[r2SCAN with a full core hole] non-crystalline Ga-Zn oxide of metal composition Ga:Zn = 2:1, O atom (neighbours Ga at 1.89 Å (which has 4 O), Ga at 1.96 Å (5 O), Ga at 2.17 Å (5 O), Ga at 2.18 Å (5 O)), quenched structure 2, no defects, broadening of 1 eV, energy axis shifted so the ZnO peak matches experiment (remark: not checked against measurements; a learned potential made the glass): maximum cross-section σ_max of the 1st of 3 O K-edge absorption peaks = 1.34 Mb, σ_peak (O K-edge, 2nd of 3 peaks) = 0.65 Mb, O K-edge XAS peak height (absolute cross section, 3rd of 3 peaks) = 0.43 Mb
[r2SCAN with half a core hole] low-density a-InGaZnO4 (ρ = 5.24 g/cm³), O atom (neighbours Zn at 1.95 Å (which has 4 O), In at 2.08 Å (5 O), In at 2.13 Å (5 O)), quenched structure 8, no defects, broadening of 1 eV, energy axis shifted so the ZnO peak matches experiment (remark: not checked against measurements; a learned potential made the glass): maximum cross-section σ_max of the 1st of 3 O K-edge absorption peaks = 1.22 Mb, σ_peak (O K-edge, 2nd of 3 peaks) = 0.92 Mb, O K-edge XAS peak height (absolute cross section, 3rd of 3 peaks) = 0.45 Mb